First-principles data

Q: What does BEEF-vdW, on RPBE's structures give for the (001) surface of TaMoN [P4/nmm]?
A: The ΔE_CO* (BEEF-vdW) is -0.86 eV.

Q: What does BEEF-vdW, on RPBE's structures give for a GaRh3La2(0001) slab [R-3m, rhombohedral]?
A: The ΔE_CO* (BEEF-vdW) is -2.28 eV.

Q: What does BEEF-vdW, on RPBE's structures give for the (11-20) surface of V6MnGa [R-3m] (slab: large)?
A: The ΔE_CO* (BEEF-vdW) is -2.47 eV.

Q: What does BEEF-vdW, on RPBE's structures give for the (0001) surface of InZr3N2 [P63/mmc] (slab: large)?
A: The ΔE_CO* (BEEF-vdW) is -3.34 eV.

Task: estimate the BEEF-vdW, on RPBE's structures result for an In2Zr5C3(0001) slab [R-3m, rhombohedral].
Answer: ΔE_CO* (BEEF-vdW) -2.74 eV

Q: What does BEEF-vdW, on RPBE's structures give for a Zr4HfN(100) slab [C2/c, monoclinic]?
A: The ΔE_CO* (BEEF-vdW) is -4.00 eV.

Task: estimate the BEEF-vdW, on RPBE's structures result for a Nb4O5(201) slab [P42/nmc, tetragonal].
Answer: ΔE_CO* (BEEF-vdW) -2.73 eV

Task: estimate the BEEF-vdW, on RPBE's structures result for a Rh4CaP3(001) slab [P4/mmm, tetragonal].
Answer: ΔE_CO* (BEEF-vdW) -1.14 eV

Q: What does BEEF-vdW, on RPBE's structures give for the (101) surface of Zr4AlSi [I422]?
A: The ΔE_CO* (BEEF-vdW) is -2.89 eV.

Task: estimate the BEEF-vdW, on RPBE's structures result for a W(110) slab (slab: large).
Answer: ΔE_CO* (BEEF-vdW) -1.66 eV

Q: What does BEEF-vdW, on RPBE's structures give for a Cu2PdTi2(110) slab [Immm, orthorhombic] (slab: large)?
A: The ΔE_CO* (BEEF-vdW) is -2.00 eV.

Task: estimate the BEEF-vdW, on RPBE's structures result for the (110) surface of CaPtSi2 [Cmcm].
Answer: ΔE_CO* (BEEF-vdW) -0.70 eV

Q: What does BEEF-vdW, on RPBE's structures give for a D8m W5Si3(110) slab?
A: The ΔE_CO* (BEEF-vdW) is -1.84 eV.

Q: What does BEEF-vdW, on RPBE's structures give for the (01-12) surface of Ta2NbC3 [P-3m1] (slab: large)?
A: The ΔE_CO* (BEEF-vdW) is -0.73 eV.

Task: estimate the BEEF-vdW, on RPBE's structures result for a GaTa3C(010) slab [Cmcm, orthorhombic] (slab: large).
Answer: ΔE_CO* (BEEF-vdW) -2.61 eV

Task: estimate the BEEF-vdW, on RPBE's structures result for a Ta2HfC3(010) slab [Immm, orthorhombic].
Answer: ΔE_CO* (BEEF-vdW) -0.73 eV

Q: What does BEEF-vdW, on RPBE's structures give for the (0001) surface of Hf3ZrO [R3] (slab: large)?
A: The ΔE_CO* (BEEF-vdW) is -2.75 eV.

Task: estimate the BEEF-vdW, on RPBE's structures result for a Rh3Sr2As3(001) slab [Immm, orthorhombic].
Answer: ΔE_CO* (BEEF-vdW) -0.77 eV

Q: What does BEEF-vdW, on RPBE's structures give for the (0001) surface of AlB2-type NbB2 [P6/mmm] (slab: large)?
A: The ΔE_CO* (BEEF-vdW) is -2.22 eV.

Task: estimate the BEEF-vdW, on RPBE's structures result for a tetragonal MoB(112) slab.
Answer: ΔE_CO* (BEEF-vdW) -1.27 eV